DFT results

When Ni migration by the interstitial mechanism in TaB2 in P6/mmm is calculated with PBEsol on r²SCAN geometries (remark: not checked against measurements; a lower path may be missing), the migration energy in the (001) plane is 2.99 eV, the activation energy for migration in three dimensions is 3.06 eV, the transition-state solution energy of Ni, highest saddle, vs. elemental bulk Ni is 7.30 eV and the diffusion barrier between interstitial sites, excluding paths that rest on a host atom's site is 0.27 eV.